{"formula": "theta-Al2O3", "sg": "C2/m", "case": "(001) surface, 10.9 Å film", "xc": "SevenNet-l3i5+D3(BJ) (machine-learned potential)", "E_surf [J m⁻²]": 1.78, "experiment": "Al2O3 (phase not stated): mean surface energy 0.9 J/m²"}
{"formula": "orthorhombic LaSO(110)", "sg": "Cmce", "case": "5.4 Å film", "xc": "DFT (PBE)", "E_surf [J m⁻²]": 0.81}
{"formula": "monoclinic Pt₂HfSSe₅", "sg": "Cm", "xc": "PET-OMat-S+D3(BJ) (machine-learned potential)", "lowest optical phonon frequency at Γ (imaginary shown as negative) [cm-1]": 40.93}
{"formula": "monoclinic HfO₂(001)", "case": "10.5 Å film", "xc": "DFT (PBE)", "CBM depth below vacuum [eV]": 2.89, "experiment": "HfO2 (phase not stated): electron affinity 2.5 eV"}
{"formula": "tetragonal Ru₂ThGe₂(100)", "sg": "I4/mmm", "case": "6.4 Å film", "xc": "DFT (PBEsol)", "average DOS within approximately ±0.2 eV of the Fermi level [states/eV per atom]": 0.827}
{"formula": "PdPt5Ge3", "sg": "Amm2", "xc": "DFT-LDA", "enthalpy of formation [eV per atom]": -0.40}
{"formula": "WZ AlAs(10-10)", "case": "7.0 Å film", "xc": "PBE+D3(BJ)", "VBM depth below vacuum [eV]": 5.39, "experiment": "AlAs (F-43m): ionisation energy 6 eV"}
{"formula": "monoclinic AlGa₄As₄Sb(010)", "sg": "Cm", "case": "6.1 Å film", "xc": "r²SCAN+rVV10", "CBM depth below vacuum [eV]": 4.87}